Calculated properties

According to hybrid DFT (HSE06), GaCdAgSe3 (space group I-42d) (elements: metals) has a lowest energy change on exchanging the positions of two dissimilar atoms of 0.23 eV.
At the DFT (r2SCAN) level, Co2NaB2 (space group I4/mmm) (elements: metals) shows a lowest energy change on exchanging the positions of two dissimilar atoms of 2.89 eV.
According to DFT (r2SCAN), Cu3AsSe4 (space group I-42m) has a lowest energy change on exchanging the positions of two dissimilar atoms of 1.18 eV.
At the DFT (r2SCAN) level, MnSrSbF (space group P4/nmm) (elements: metals) shows a lowest energy change on exchanging the positions of two dissimilar atoms of 5.10 eV.
According to DFT (r2SCAN), Zn2CuRu (space group P4/mmm) has a lowest energy change on exchanging the positions of two dissimilar atoms of 0.44 eV.
At the r2SCAN+rVV10 level, Sr2Zn2I (space group R-3m) (remark: another defect is cheaper) shows a lowest energy change on exchanging the positions of two dissimilar atoms of 3.61 eV.
At the DFT (r2SCAN) level, MgBa3Sb2O9 (space group P6_3/mmc) shows a lowest energy change on exchanging the positions of two dissimilar atoms of 2.38 eV.
At the r2SCAN+rVV10 level, In2SnTe (space group I-42d) (elements: metals) shows a lowest energy change on exchanging the positions of two dissimilar atoms of 0.52 eV.